DFT results

- PdNi (R-3m), (11-20) surface, 8.0 Å film: PBEsol specific surface energy 2.09 J/m²